- BH2 adsorbed on the Mo(110) surface precovered with 8.9 × 10^14 Cl atoms/cm², periodic surface cell of 1.12 square nanometres: rev-vdW-DF2 (remark: the layer rearranges into a higher form than its reference, and a lower one may exist) shortest bond from adsorbate B to surface Mo 2.19 Å, shortest bond from adsorbate H to surface Mo 1.87 Å, longest B-H bond length within the adsorbate 1.30 Å